Computed values

Within r2SCAN+rVV10, La₅Pb₃I (No. 193) is found to have a ΔHf of -0.97 eV per atom.
Within r²SCAN, MnNiSb (F-43m) is found to have a ΔHf of 0.03 eV per atom.
Li₁₀MnFeN₄ (No. 191) was studied in r²SCAN, where its ΔHf equals -0.44 eV per atom.
Within r2SCAN+U, Cr₃V₁₆O₂₀ (No. 12) is found to have a ΔHf of -2.10 eV per atom.
Within r²SCAN, MnIr₂ (No. 62) is found to have a ΔHf of -0.25 eV per atom.
LiCoBO₃ (No. 2) was studied in r2SCAN+U, where its ΔHf equals -2.17 eV per atom.
Within GGA-PBE, Y2CI2 (P-3m1) is found to have a ΔHf of -0.91 eV per atom.
Within r²SCAN, NaGa₂AlF₆ (No. 225) is found to have a ΔHf of -2.77 eV per atom.
CuBeInS₃ (No. 169) was studied in r²SCAN, where its ΔHf equals -0.80 eV per atom.
Within r2SCAN+rVV10, CsCu₄Se₃ (No. 123) is found to have a ΔHf of -0.46 eV per atom.
Gd₂Ga₃Ge (No. 187) was studied in r²SCAN, where its ΔHf equals -0.73 eV per atom.
Within HSE06, BeAl₂O₄ (No. 166) is found to have a ΔHf of -3.06 eV per atom. Experimentally, BeAl2O4 (chrysoberyl, Pnma) has a formation enthalpy of -2300.8 kJ/mol (298.15 K).
Pb₂MnNbO₆ (No. 8) was studied in r2SCAN+U+rVV10, where its ΔHf equals -2.10 eV per atom.
Rb₂Co₂O₅ (No. 12) was studied in r2SCAN+U, where its ΔHf equals -1.22 eV per atom.
Within r²SCAN, La₃NbSb₅ (No. 193) is found to have a ΔHf of -1.07 eV per atom.
Within LAK, Na₂LiP (No. 194) is found to have a ΔHf of -0.57 eV per atom.